Computed values

| Formula | Symmetry | Theory | Mean atomic volume [Å^3/atom] |
|---|---|---|---|
| CuI$_4$Sb | No. 10 | vdW-DF2 | 38.3 |
| CuAsBr4 | C2/m | PBE+D3 | 26.6 |